Computed values

Compound  Space group  System  Method  Result
T′-La$_2$PdO$_4$  -  (101) slab, top layer a half-occupied layer of PdO, then O  r2SCAN meta-GGA  surface energy 1.0 J/m²
Zr3Al2O  P4132  (110) surface, ending in half a plane of Zr2O2 over Zr  r2SCAN meta-GGA  tensile surface stress averaged over directions 0.8 N/m